DFT-r2SCAN gives Zr2GeN in P63/mmc, hexagonal a bulk modulus of 166 GPa.
DFT-r2SCAN gives InTiS2 in R-3m, rhombohedral a bulk modulus of 47 GPa.
DFT-r2SCAN predicts that Ca2ZnGa3 in Cm has a bulk modulus of 56 GPa.
DFT-r2SCAN predicts that Y4N2Se2S in C2/m, monoclinic has a bulk modulus of 77 GPa.
DFT-r2SCAN gives Mg2Pd3Zn4 in C2/m, monoclinic a bulk modulus of 111 GPa.
r2SCAN+rVV10 predicts that HfTaSe4 in C2/m has a bulk modulus of 40 GPa.
DFT-r2SCAN gives HfTaC2 in P4/mmm, tetragonal a bulk modulus of 293 GPa.
DFT-r2SCAN gives HgCo(SCN)4 in I-4 a bulk modulus of 9 GPa.